According to HSE, neutral interstitial oxygen (O_{i}) in tetragonal Mg8In (I4/mmm, #139) (27-atom cell, Mg-rich) (remark: doubtful: it includes the strain energy of another functional's geometry) has a defect formation energy of -3.85 eV.

According to PET-OMat-S (machine-learned potential), a neutral tellurium monovacancy (V_{Te}) (site 1 of 6) in a sheet of BiIn2SbTe6 (20-atom cell, from the pure elements) has a defect formation energy of 0.72 eV.

According to SevenNet-l3i5 (machine-learned potential), a neutral oxygen monovacancy (V_{O}) (next to 3 Rh and 1 Zn) in rhombohedral MgRh3Zn2O8 (R-3m, #166) (28-atom cell, from the pure elements) has a defect formation energy of 3.01 eV.

At the r2SCAN+rVV10 level, a neutral niobium monovacancy (V_{Nb}) in tetragonal TiTaNb2Co8 (P-4m2, #115) (24-atom cell, from the pure elements) (remark: doubtful: it includes the strain energy of another functional's geometry) shows a defect formation energy of 2.47 eV.